VZrNaO$_5$ [C2/c, No. 15] | DFT-HSE06 | calculated electronic band gap: 4.1 eV
Zn$_6$Au$_2$Mg [C2/m, No. 12] | DFT-r2SCAN | bulk modulus K: 87 GPa